Within r2SCAN, the (211) surface of Mg2PdCd2 in I4/mmm is found to have a surface energy γ of 0.89 J/m2. a hexagonal Ba2RhAg(0001) slab in P63/mmc, no. 194 was studied in r2SCAN+rVV10, where its surface energy γ equals 0.28 J/m2. The (21-31) surface of SrPt3Cu2 in P6/mmm was studied in r2SCAN, where its surface energy γ equals 1.59 J/m2. Within r2SCAN, a monoclinic Zn3Ga2Se6(20-1) slab in C2, no. 5 is found to have a surface energy γ of 0.46 J/m2. The (100) surface of Li2BaAu3 in Cmcm was studied in r2SCAN+rVV10, where its surface energy γ equals 0.81 J/m2. Within r2SCAN, a monoclinic TiVC2(101) slab in C2/m, no. 12 is found to have a surface energy γ of 1.50 J/m2. Within r2SCAN, an orthorhombic Zr3N4(201) slab (remark: may be polar) is found to have a surface energy γ of 1.92 J/m2. Within r2SCAN, a monoclinic CuZnZrTe3(10-1) slab in C2/m, no. 12 is found to have a surface energy γ of 0.29 J/m2. a trigonal Hf4Al2CN(10-11) slab in P-3m1, no. 164 was studied in r2SCAN, where its surface energy γ equals 2.06 J/m2. Within r2SCAN+U+rVV10, a spinel CoGa2O4(100) slab (remark: may be polar) is found to have a surface energy γ of 2.04 J/m2. a monoclinic Na2ZnSiO4(010) slab in Pc, no. 7 was studied in r2SCAN, where its surface energy γ equals 0.69 J/m2. an antiperovskite Sc3InN(100) slab in Pm-3m, no. 221 was studied in r2SCAN, where its surface energy γ equals 1.46 J/m2. Within RPBE, the (111) surface of L12 Pd3Au in Pm-3m is found to have a surface energy γ of 0.98 J/m2. a trigonal SrInSnH(0001) slab in P3m1, no. 156 was studied in r2SCAN+rVV10 (remark: may be polar), where its surface energy γ equals 0.80 J/m2. The (011) surface of Y3Cu11 in Immm was studied in r2SCAN, where its surface energy γ equals 1.33 J/m2. a cubic Bi12SnO20(301) slab in I23, no. 197 was studied in r2SCAN, where its surface energy γ equals 0.60 J/m2. a tetragonal Ta2Nb2Pd(110) slab in I4/mmm, no. 139 was studied in r2SCAN, where its surface energy γ equals 2.28 J/m2. a monoclinic Hf5N2(112) slab in C2/c, no. 15 was studied in r2SCAN+rVV10, where its surface energy γ equals 2.32 J/m2. a hexagonal Sc5Si3(10-12) slab in P63/mcm, no. 193 was studied in r2SCAN, where its surface energy γ equals 1.41 J/m2. Within r2SCAN, a tetragonal Gd2Ni2Zn(201) slab in P4/mbm, no. 127 is found to have a surface energy γ of 1.13 J/m2. a rhombohedral Cu3Mg2SbO6(10-11) slab in R-3c, no. 167 was studied in r2SCAN (remark: may be polar), where its surface energy γ equals 1.36 J/m2. a ThCr2Si2-type ScCo2Si2(104) slab (spin-paired calculation) was studied in r2SCAN, where its surface energy γ equals 2.09 J/m2. a tetragonal Ca2TiO4(110) slab in I4/mmm, no. 139 was studied in r2SCAN (remark: may be polar), where its surface energy γ equals 2.71 J/m2. Within r2SCAN+rVV10, the (112) surface of Pb2CdTeO6 in P21/c (remark: perhaps lowered by a distortion) is found to have a surface energy γ of 0.90 J/m2. Within r2SCAN+rVV10, a tetragonal CdZn4Se5(001) slab in I-4m2, no. 119 is found to have a surface energy γ of 0.68 J/m2. Within r2SCAN, a monoclinic Ga16RhSn7O32(11-2) slab in Cm, no. 8 is found to have a surface energy γ of 0.99 J/m2. a tetragonal La2Mn3ZnGe4(103) slab in P-4m2, no. 115 was studied in r2SCAN, where its surface energy γ equals 0.95 J/m2. Within r2SCAN, a rhombohedral Mn3Fe2(10-17) slab in R-3m, no. 166 is found to have a surface energy γ of 1.72 J/m2. The (100) surface of PdSnSe in P213 was studied in r2SCAN+rVV10, where its surface energy γ equals 0.89 J/m2. a GdFeO3 perovskite(121) slab was studied in r2SCAN, where its surface energy γ equals 1.25 J/m2. The (401) surface of Ge2AsS2 in C2/m was studied in r2SCAN+D4 (remark: perhaps lowered by a distortion), where its surface energy γ equals 0.17 J/m2. Within r2SCAN, the (211) surface of NiZn4 in I4/m (no spin) is found to have a surface energy γ of 1.28 J/m2.